{"formula": "NiB2SiO6", "sg": "R-3", "case": "Fe substitutional on Ni, 1-in-7 replacement", "xc": "hybrid DFT (HSE06)", "remark": "doubtful: it includes the strain energy of another functional's geometry", "substitutional energy [eV]": -0.17}
{"formula": "SrPb3S4", "sg": "Cmmm", "case": "P substitutional on S (next to 5 Pb and 1 Sr), 1-in-16 replacement", "xc": "DFT (r2SCAN)", "substitutional energy [eV]": 2.32}
{"formula": "Cs3As2Cl9", "sg": "P-3m1", "case": "Rb substitutional on Cs (site 2 of 2), 1-in-6 replacement", "xc": "DFT (r2SCAN)", "substitutional energy [eV]": 0.21}
{"formula": "MgZn7S5Te3", "sg": "Cm", "case": "Hg substituting for Zn (site 4 of 7), 1 in 14", "xc": "PBEsol+D3(BJ)", "remark": "doubtful: it includes the strain energy of another functional's geometry", "substitutional energy [eV]": 1.15}
{"formula": "Y4SeS2", "sg": "R-3m", "case": "Br substitutional on S, 1-in-8 replacement", "xc": "r2SCAN+SOC", "substitutional energy [eV]": 2.41}
{"formula": "In2Al5Sb7", "sg": "I-4m2", "case": "Si substitutional on Al (site 3 of 3), 1-in-10 replacement", "xc": "r2SCAN+D3(BJ)-ATM+SOC", "remark": "doubtful: it includes the strain energy of another functional's geometry", "substitutional energy [eV]": 1.78}
{"formula": "Ba2Pt5Si", "sg": "I4mm", "case": "In substitutional on Si, 1-in-4 replacement", "xc": "hybrid DFT (HSE06)", "remark": "doubtful: it includes the strain energy of another functional's geometry", "substitutional energy [eV]": 1.88}
{"formula": "Cd2Zn2S3Se", "sg": "Fmm2", "case": "As substitutional on S (site 2 of 2), 1-in-12 replacement", "xc": "DFT (PBEsol)", "substitutional energy [eV]": 2.27}
{"formula": "Pb8S7Se", "sg": "Cmmm", "case": "Cl substitutional on S (site 2 of 3), 1-in-14 replacement", "xc": "DFT (PBEsol)", "remark": "doubtful", "substitutional energy [eV]": -0.29}
{"formula": "Y2Ir3Si5", "sg": "C2/c", "case": "Pb substituting for Si (site 1 of 3), 1 in 20", "xc": "DFT (r2SCAN)", "remark": "doubtful: two programs disagree under PBEsol", "substitutional energy [eV]": 2.78}
{"formula": "Mg2HfPd9", "sg": "P4/mmm", "case": "In substitutional on Mg, 1-in-4 replacement", "xc": "DFT (r2SCAN)", "substitutional energy [eV]": -0.16}
{"formula": "Cd7S3Se2Te2", "sg": "Imm2", "case": "Br substitutional on Te, 1-in-4 replacement", "xc": "DFT (PBEsol)", "substitutional energy [eV]": 0.06}
{"formula": "Ga3Al3PAs5", "sg": "Pmm2", "case": "Hg substitutional on Ga (next to 3 As and 1 P), 1-in-6 replacement", "xc": "SCAN", "remark": "doubtful: it includes the strain energy of another functional's geometry", "substitutional energy [eV]": 1.69}
{"formula": "Ge9Si7", "sg": "Cm", "case": "Al substitutional on Ge (site 8 of 9), 1-in-18 replacement", "xc": "hybrid DFT (HSE06)", "remark": "doubtful: it includes the strain energy of another functional's geometry", "substitutional energy [eV]": 0.77}
{"formula": "silver tetrathioarsenate", "sg": "Pmn2_1", "case": "Te substitutional on S (site 1 of 3), 1-in-16 replacement", "xc": "r2SCAN+D4", "substitutional energy [eV]": 0.65}
{"formula": "A15 V3Sb", "case": "Sn substitutional on Sb, 1-in-8 replacement", "xc": "r2SCAN+D3(BJ)+SOC", "substitutional energy [eV]": 0.67}
{"formula": "CaHf2Ir2", "sg": "I4/mmm", "case": "Zr substituting for Hf, 1 in 10", "xc": "r2SCAN+SOC", "substitutional energy [eV]": 0.16}
{"formula": "SrIn2SnO6", "sg": "R3", "case": "Sb substitutional on Sn, 1-in-4 replacement", "xc": "DFT (r2SCAN)", "remark": "doubtful", "substitutional energy [eV]": 1.48}
{"formula": "KCNSe", "sg": "P2_1/c", "case": "Na substitutional on K, 1-in-8 replacement", "xc": "DFT (PBEsol)", "remark": "doubtful: the cell isn't fully relaxed", "substitutional energy [eV]": 0.37}
{"formula": "Zr8C5N3", "sg": "R-3m", "case": "B substituting for N, 1 in 6", "xc": "DFT (PBEsol)", "substitutional energy [eV]": 3.00}
{"formula": "Hf2Ge", "sg": "I4/mcm", "case": "Zr substitutional on Hf, 1-in-16 replacement", "xc": "rev-vdW-DF2", "remark": "doubtful: it includes the strain energy of another functional's geometry", "substitutional energy [eV]": -0.12}
{"formula": "hR24-tungsten triboride", "case": "Al substitutional on B, 1-in-24 replacement", "xc": "PET-MAD-S 1.6 (machine-learned potential)", "substitutional energy [eV]": 3.97}
{"formula": "NpCo2Si2", "sg": "I4/mmm", "case": "As substituting for Si, 1 in 10", "xc": "DFT (r2SCAN)", "remark": "not the ground state; doubtful: it includes the strain energy of another functional's geometry", "substitutional energy [eV]": -0.41}
{"formula": "SrMgRh2Ge2", "sg": "P4mm", "case": "Ga substitutional on Ge (site 1 of 2), 1-in-8 replacement", "xc": "r2SCAN+SOC", "substitutional energy [eV]": 0.00}
{"formula": "MoCu", "sg": "P4/mmm", "case": "W substitutional on Mo, 1-in-16 replacement", "xc": "DFT (r2SCAN)", "substitutional energy [eV]": 0.30}
{"formula": "In5Ga3Se4S4", "sg": "P1", "case": "Br substitutional on Se (site 2 of 4), 1-in-8 replacement", "xc": "DFT (LDA)", "remark": "doubtful: it includes the strain energy of another functional's geometry", "substitutional energy [eV]": 0.47}
{"formula": "CdHgZn2Te4", "sg": "Cm", "case": "Al substitutional on Hg, 1-in-4 replacement", "xc": "optB88-vdW", "remark": "doubtful: it includes the strain energy of another functional's geometry", "substitutional energy [eV]": -0.28}
{"formula": "TiPd2", "sg": "I4/mmm", "case": "Li substituting for Pd, 1 in 18", "xc": "r2SCAN-L", "remark": "doubtful: it includes the strain energy of another functional's geometry", "substitutional energy [eV]": 0.36}
{"formula": "Ba3Pt7Ga2", "sg": "C2/m", "case": "Al substitutional on Pt (6-fold site), 1-in-21 replacement", "xc": "DFT (PBEsol)", "remark": "doubtful", "substitutional energy [eV]": -0.16}
{"formula": "Au2AgAlTe4", "sg": "I-42m", "case": "Bi substitutional on Au, 1-in-8 replacement", "xc": "DFT (PBEsol)", "substitutional energy [eV]": -0.04}
{"formula": "LaPt4Ga6", "sg": "P-6m2", "case": "Pd substitutional on Pt (8-fold site), 1-in-12 replacement", "xc": "hybrid DFT (HSE06)", "substitutional energy [eV]": 0.35}
{"formula": "Hf3Ge2", "sg": "P4/mbm", "case": "Bi substitutional on Hf (4-fold site), 1-in-18 replacement", "xc": "PET-OMAD-S (machine-learned potential)", "substitutional energy [eV]": 2.44}